Compound	Space group	System	Functional	Remark	Result	measured
TiCoAl2	Pmn2_1	-	PET-OMat-S (machine-learned potential)	without LO-TO splitting	highest phonon wavenumber at q = 0 (without LO–TO splitting) 394 cm^-1	-
CaCdF4	R-3m	constrained to the PbCdF4 lattice	GGA-PBEsol	-	calculated energy gap 3.6 eV	-
WMoS2Se2	P-6m2	biaxial ε∥ = -3.6%, (0001) plane	GFN1-xTB (tight binding)	doubtful: it relaxed to a cell whose proportions differ from the given one's by over 8%; without LO-TO splitting	highest phonon wavenumber at q = 0 (without LO–TO splitting) 459 cm^-1	-
HgS	P3121	at 1 GPa	GGA-PBEsol	-	cell length a 3.856 Å; c-axis lattice parameter 9.456 Å; ρ 9.519 g/cm³; nearest-neighbor distance averaged over all atoms 2.659 Å; shortest Hg–neighbor distance in the first coordination shell 2.659 Å; d_max from Hg to its first coordination shell 2.837 Å	HgS (P3121) at ambient pressure: density 8.09 g/cm³ (vermilion); HgS (α, cinnabar, P3121) at ambient pressure: a = 4.149, c = 9.495 Å